First-principles data

Formula & Space group & System & Theory & Remark & Result \\
\hline
Sr2TiCrO6 & Fm-3m & S substitutional on O (SO), 1 in 24 & HSE06 & - & total magnetization of the cell 8 μB; largest on-site spin moment 1.782 μB \\
YZnSn & P63/mmc & Cd substitutional on Sn (CdSn), 1 in 12 & PBEsol & - & average DOS within approximately ±0.4 eV of the Fermi level 0.245 states/eV per atom \\
HfSnSSe3 & P3m1 & neutral missing Se atom (VSe) (site 1 of 6), 36-atom cell & HSE06+D3(BJ) & - & calculated widest band gap in the vicinity of the Fermi level 0.869 eV; calculated electronic gap between occupied and empty levels 0.869 eV \\
Ir2Rh & - & (001) thin film, about 11 Å thick, with Co for the outermost Rh & v2-sregTM & - & average DOS within approximately ±0.2 eV of the Fermi level 1.186 states/eV per atom; spin polarization around the Fermi energy -1.80 %; largest on-site spin moment 1.630 μB \\
Ca2VO4 & Pbam & (010) surface plane, 13.7 Å film & r2SCAN & - & IP 2.88 eV \\
tetragonal strontium iron molybdenum oxide & I4/m & Nb substitutional on Mo (NbMo), 1 in 4 & r2SCAN & - & a-axis length 5.567 Å; c-axis length 7.954 Å; ⟨d⟩ from the doped site to its 6 NNs 1.980 Å; per-atom volume change ΔV/V0 0.642 % \\
KPtF6 & R-3m & - & SevenNet-l3i5 (machine-learned potential) & - & compression modulus 18 GPa \\
FeCo5Ga4 & P4/mmm & - & r2SCAN & doubtful & elastic modulus C13 149.8 GPa; elastic modulus C33 279.9 GPa; elastic modulus C44 125.7 GPa; largest on-site spin moment 3.054 μB; polycrystalline Poisson's ratio ν (Hill average) 0.291; longitudinal sound velocity vl (polycrystalline) 5.870 km/s \\
Nb3In & Pm-3n & Ta substituting for Nb, 1 in 24 & r²SCAN+SOC & doubtful: the cells may differ in a second way, such as a distortion that only some of them made, so their differences needn't come from the stated change & average DOS within approximately ±0.4 eV of the Fermi level 1.165 states/eV per atom \\
Fe4Co3Ni9 & R-3m & - & PET-OMat-S (machine-learned potential) & - & compression modulus 170 GPa \\
BaZnGa & P63/mmc & neutral missing Zn atom (VZn), 24-atom cell, from the pure elements & r²SCAN+SOC & - & defect formation enthalpy ΔHf 0.86 eV \\
Co3Ni2Ag3 & Cmmm & - & vdW-DF-C09 & doubtful: it includes the strain energy of another functional's geometry & ΔH_mix relative to Ni5Ag3 (Cmmm) and Co5Ag3 (Cmmm) 16.89 meV/atom \\
Pt3Cu4 & I4/mmm & (100) surface plane, 5.5 Å film & BEEF-vdW & - & WF 5.61 eV \\
IrZnGa & P-62m & (10-10) surface, 14.4 Å film & HSE06 & doubtful: it includes the strain energy of another functional's geometry & specific surface energy 1.47 J m-2 \\
Mn2Ag2AlS6 & - & (010) film, about 10 Å thick (on the ordered crystal's own axes) & HSE06 & doubtful: the cells may be in different spin or electronic states, so their differences needn't come from the stated change & IP 5.86 eV \\
MgGaAlO4 & Cm & - & DD-RSH-CAM & - & calculated widest band gap in the vicinity of the Fermi level 7.419 eV; calculated electronic gap between occupied and empty levels 7.419 eV \\
scheelite-type yttrium vanadate & - & Pb substitutional on Y (Pb_{Y}), 1 in 8 & HSE06 & doubtful: it includes the strain energy of another functional's geometry & ΔE_sub 8.85 eV \\
Ga2GeS & I-42d & (110) surface plane, 15.8 Å film & r2SCAN & - & electron affinity χ 3.92 eV \\
Cd2OSe & I-42d & - & LDA & doubtful: it includes the strain energy of another functional's geometry & heat of formation -0.76 eV per atom \\
Mg6Pd2AlGa & Pmm2 & - & PET-MAD-S 1.6 (machine-learned potential) & - & compression modulus 63 GPa \\
Ta2CoAl3 & P63/mmc & - & HSE06 & doubtful: it includes the strain energy of another functional's geometry & heat of formation -0.36 eV per atom \\
W2VReS8 & Imm2 & neutral H interstitial, 24-atom cell & rVV10 & - & calculated widest band gap in the vicinity of the Fermi level 0.390 eV; calculated electronic gap between occupied and empty levels 0.000 eV \\
IrAsTe & P21/c & (010) surface plane, 12.3 Å film & LDA & - & IP 4.94 eV \\
As2Te5 & C2/m & neutral Te interstitial (Te_{i}), 35-atom cell & LDA & - & average DOS within approximately ±0.4 eV of the Fermi level 0.323 states/eV per atom \\